Calculated properties

r2SCAN+rVV10 gives a surface Al atom (bonded to 5 O, and to Br of the adsorbate; 2.0 Å below the adsorbate-free surface's top heavy atom) beside intact adsorbed HfBr4 on OH-terminated amorphous Al2O3 (7.2 OH nm⁻²) (adsorption density 0.90 nm⁻²) (remark: one small patch, and a learned potential made the glass; the surface is metastable, as it has a lower form; a bond of the surface opens) an Al-O bond length (min) of 1.84 Å, a d_max(Al–O) of 2.05 Å and an aluminum–bromine bond distance to the adsorbate of 2.55 Å.